Q: What does PBE0@PBE give for a sheet of GaS (+1.5% biaxial strain in its plane)?
A: The CBM depth below vacuum is 3.42 eV.

Task: estimate the PBEsol result for a two-dimensional (2D) nanosheet of O1 Sn1 (in-plane εxx = εyy = +0.8%).
Answer: CBM depth below vacuum 2.99 eV

Q: What does LAK give for a two-dimensional (2D) nanosheet of Cl1 Ge1 P1 Sn1?
A: The CBM depth below vacuum is 4.12 eV.

Q: What does PBE0@PBE give for a two-dimensional (2D) nanosheet of I1 Tl1 (in-plane εxx = εyy = +1.5%)?
A: The CBM depth below vacuum is 2.00 eV.

Q: What does LDA give for a two-dimensional (2D) nanosheet of Ge1 S2 Se2 Sn1?
A: The CBM depth below vacuum is 5.81 eV.

Task: estimate the PBEsol result for a sheet of PbO.
Answer: CBM depth below vacuum 2.51 eV

Q: What does PBEsol give for a sheet of Ga4TeSSe2 (remark: doubtful)?
A: The CBM depth below vacuum is 4.10 eV.

Task: estimate the HSEsol result for a two-dimensional (2D) nanosheet of Al3 Ga1 In2 S9 (in the unit cell of In2GaSb3S9) (remark: doubtful).
Answer: CBM depth below vacuum 4.57 eV

Q: What does PBEsol give for a two-dimensional (2D) nanosheet of Bi1 Sb2 Sc1 Te6 (in-plane εxx = εyy = +1%) (remark: doubtful)?
A: The CBM depth below vacuum is 4.11 eV.

Task: estimate the TPSS result for a two-dimensional (2D) nanosheet of F1 H6 P1 Si1 (remark: doubtful).
Answer: CBM depth below vacuum 2.18 eV

Task: estimate the r²SCAN+D3(BJ) result for a two-dimensional (2D) nanosheet of As2 Ge3 P4 Si3 (in-plane εxx = εyy = +4%) (remark: doubtful).
Answer: CBM depth below vacuum 4.13 eV

Q: What does HSE03 give for a two-dimensional (2D) nanosheet of Sc2 Se2 Te1 (in-plane εxx = εyy = +1.5%)?
A: The CBM depth below vacuum is 4.64 eV.

Task: estimate the HSE06 result for a sheet of InSe (-0.5% biaxial strain in its plane).
Answer: CBM depth below vacuum 4.16 eV

Q: What does RPBE give for a two-dimensional (2D) nanosheet of S5 Se3 Zr4 (in-plane εxx = εyy = +0.8%)?
A: The CBM depth below vacuum is 5.13 eV.

Q: What does PBEsol give for a two-dimensional (2D) nanosheet of Hf1 Se4 Ti1 (in the unit cell of HfZrSe4)?
A: The CBM depth below vacuum is 5.38 eV.

Q: What does HSE06 give for a sheet of Zr3TiS8 (on the lattice of HfZr3S8)?
A: The CBM depth below vacuum is 5.26 eV.